Formula  Symmetry  Case  Method  Remark  Result
pseudomorphic Cu on Pd(111)  -  3 monolayers  r²SCAN+rVV10  the slab's magnetism may be an artefact  work function 4.55 eV; minimum interatomic distance between the first monolayer and substrate Pd 2.59 angstrom; Bader charge q per atom, first atomic layer 0.12 e; absolute Hirshfeld spin moment per atom of the top layer 0.01 Bohr magnetons; E$_d$ − E$_F$ of the surface layer -2.35 eV
an adlayer of CN on Si-terminated TaSi2(10-12)  -  1.53 nm² cell  rev-vdW-DF2  the surface itself rearranges; at best metastable in rev-vdW-DF2  work function at a coverage of 9.2 per nm² 7.64 eV; mean Bader charge per adsorbate at 9.2 per nm² -1.38 e
CH$_3$O-covered Si-terminated CoSi$_2$(111)  -  supercell area of 1.12 nm²  rev-vdW-DF2  the surface itself rearranges; the thin slab's top layer has slid  work function at a coverage of 6.3 per nm² 4.08 eV; mean Bader charge per adsorbate at 6.3 per nm² -0.81 e; work function at a coverage of 8.1 per nm² 3.91 eV; mean Bader charge per adsorbate at 8.1 per nm² -0.80 e; work function at a coverage of 9.0 per nm² 3.66 eV; mean Bader charge per adsorbate at 9.0 per nm² -0.80 e
an adlayer of Cp on Al-terminated Al3Ta(110)  -  1.86 nm² cell  rev-vdW-DF2  -  work function at a coverage of 2.2 per nm² 4.21 eV; mean Bader charge per adsorbate at 2.2 per nm² -0.77 e; work function at a coverage of 2.7 per nm² 4.22 eV; mean Bader charge per adsorbate at 2.7 per nm² -0.75 e; work function at a coverage of 3.2 per nm² 4.25 eV; mean Bader charge per adsorbate at 3.2 per nm² -0.75 e
adlayer of ScCp on Sc/Si-terminated ScSi(010) (axes c < a < b)  -  supercell area of 1.6 nm²  rev-vdW-DF2  -  work function at a coverage of 0.6 per nm² 3.01 eV; mean Bader charge per adsorbate at 0.6 per nm² 0.05 e; work function at a coverage of 2.5 per nm² 3.28 eV; work function at a coverage of 3.1 per nm² 3.15 eV; work function at a coverage of 3.8 per nm² 2.88 eV; work function at a coverage of 4.4 per nm² 3.11 eV
one Mo atom on free-standing pristine graphene, at 2% biaxial tension  -  where it lands, in a periodic sheet of 72 atoms  r²SCAN+rVV10  -  work function on the side with the atom 4.20 eV
NiAl  Pm$\bar{3}$m  free-standing (110) slab, 1.82 nm thick,, 9 atomic planes, ordered array of 8.6 N adatoms per nm² on the upper surface  RPBE on rescaled r²SCAN geometries  this method missed its lab check on elements' work functions  mean work function φ (upper and lower surfaces) 5.14 eV
Cu  Fm$\bar{3}$m  free-standing (100) slab, 1.07 nm thick,, 6 atomic planes, ordered array of 7.8 H adatoms per nm² on the upper surface  PBEsol on rescaled r²SCAN geometries  this method missed its lab check on elements' work functions  mean work function φ (upper and lower surfaces) 4.65 eV
Ir  Fm$\bar{3}$m  free-standing (100) slab, 1.16 nm thick,, 6 atomic planes, ordered array of 6.7 H adatoms per nm² on the upper surface  RPBE on rescaled r²SCAN geometries  this method missed its lab check on elements' work functions  mean work function φ (upper and lower surfaces) 5.44 eV
initially bare Ru(0001), after adsorbing 4.0 F per nm²  -  0.76 nm² cell  RPBE//r²SCAN+rVV10  r2SCAN+rVV10 missed its lab check on level shifts  work function 5.33 eV; modification-induced work function change, ΔΦ 0.53 eV
CH$_2$CHCH$_2$ adsorbed on Ni-terminated δ-Ni$_2$Si(100) (axes b < a < c)  -  supercell area of 1.05 nm²  rev-vdW-DF2  a forced packing, past saturation  work function at a coverage of 7.6 per nm² 4.20 eV; mean Bader charge per adsorbate at 7.6 per nm² -0.32 e
an adlayer of NO on Co/Si-terminated CoSi(100)  -  1.17 nm² cell  rev-vdW-DF2  a forced packing, past saturation  work function at a coverage of 15.4 per nm² 6.34 eV; mean Bader charge per adsorbate at 15.4 per nm² -0.50 e
pseudomorphic V on Au(100)  -  2 monolayers  r²SCAN+rVV10  -  work function 3.68 eV; minimum interatomic distance between the first monolayer and substrate Au 2.74 angstrom; Bader charge q per atom, first atomic layer 0.48 e; absolute Hirshfeld spin moment per atom of the top layer 2.50 Bohr magnetons; E$_d$ − E$_F$ of the surface layer 0.83 eV
TiN(100) + 8.4 F/nm² (adsorbed on the bare surface)  -  0.71 nm² supercell  RPBE//r²SCAN+rVV10  -  work function 6.32 eV; modification-induced work function change, ΔΦ 3.69 eV
IrAl  Pm$\bar{3}$m  free-standing (110) slab, 0.64 nm thick,, 3 atomic planes, ordered array of 7.9 Cl adatoms per nm² on the upper surface  RPBE on rescaled r²SCAN geometries  this method missed its lab check on elements' work functions  mean work function φ (upper and lower surfaces) 5.04 eV
Co  P6$_3$/mmc  free-standing (0001) slab, 2.97 nm thick,, 15 monolayers  PBEsol  this method missed its lab check on elements' work functions  work function 5.12 eV
Ir(111) substrate with a pseudomorphic Mo coating  -  2 monolayers  r²SCAN+rVV10  -  work function 5.23 eV; minimum interatomic distance between the first monolayer and substrate Ir 2.68 angstrom; Bader charge q per atom, first atomic layer 0.41 e; absolute Hirshfeld spin moment per atom of the top layer 0.00 Bohr magnetons; E$_d$ − E$_F$ of the surface layer 0.00 eV
CHC(ads) layer on TiSi(210) (Si-term., b < c < a)  -  supercell area of 0.97 nm²  rev-vdW-DF2  the surface itself rearranges; at best metastable in rev-vdW-DF2  work function at a coverage of 10.3 per nm² 3.70 eV; mean Bader charge per adsorbate at 10.3 per nm² -1.59 e
atomic I adlayer on Si-terminated tetragonal MoSi$_2$(112)  -  supercell area of 1.24 nm²  rev-vdW-DF2  the surface itself rearranges  work function at a coverage of 5.6 per nm² 5.22 eV; mean Bader charge per adsorbate at 5.6 per nm² -0.40 e; work function at a coverage of 6.5 per nm² 5.12 eV; mean Bader charge per adsorbate at 6.5 per nm² -0.38 e; work function at a coverage of 7.3 per nm² 4.92 eV; mean Bader charge per adsorbate at 7.3 per nm² -0.37 e
clean (110) facet of Mo  -  inhibitor layer of hexamethyldisilazane (bound by SiMe3(NHSiMe3) → SiC3H10N* + SiC3H9*), 1.54 nm² supercell, coverage of 0.7 molecules/nm²  r²SCAN+rVV10  -  work function 3.80 eV
RhAl  Pm$\bar{3}$m  free-standing (110) slab, 0.84 nm thick,, 4 monolayers  PBEsol on rescaled r²SCAN geometries  this method missed its lab check on elements' work functions  work function 4.95 eV
one Ag atom on free-standing monolayer 1H-TaS2 with one Ta vacancy  -  where it lands, in a periodic sheet of 47 atoms  rev-vdW-DF2  -  work function on the side with the atom 5.90 eV
adlayer of 1,5-cyclooctadiene on the Pt(111) surface  -  1.69 nm² cell, cod: 1,5-cyclooctadiene  rev-vdW-DF2  at best metastable in rev-vdW-DF2; a forced packing, past saturation  work function at a coverage of 4.7 per nm² 4.03 eV; mean Bader charge per adsorbate at 4.7 per nm² -0.03 e
clean (110) facet of W  -  full inhibitor layer of 1,3-dimethylimidazol-2-ylidene (bound by IMe → C5H7N2* + ½ H2), 1.48 nm² supercell, coverage of 3.4 molecules/nm²  r²SCAN+rVV10  the full layer is bonded otherwise than a lone molecule  work function 1.91 eV